First-principles data

optB88-vdW gives the (110) surface of Ca2Ti2MnO8 (space group C2/m) (10.4 Å film) an electron affinity χ of 3.69 eV. PBE+D3(BJ) predicts that Ga2SeS (space group R3m) has an a-axis length of 3.695 Å, a c lattice constant of 23.46 Å, a crystal density of 4.499 g cm⁻³, a mean distance to the closest neighbouring atom of 2.419 Å and a mean interlayer spacing ⟨d⟩ of 7.820 Å. r²SCAN predicts that Co1 Ir4 Ni1 Pt2 Si8 (space group Cm, monoclinic) (remark: doubtful: it includes the strain energy of another functional's geometry) has an enthalpy of mixing ΔH_mix from the Pm end members Ir₂PtNiSi₄ and Ir₂PtCoSi₄ of -9.045 meV per atom. r²SCAN gives a (100) slab of magnesium orthostannate (Mg₂SnO₄) (space group Pbam, orthorhombic) (5.2-Å-thick slab) a surface energy per unit area of 1.70 J/m².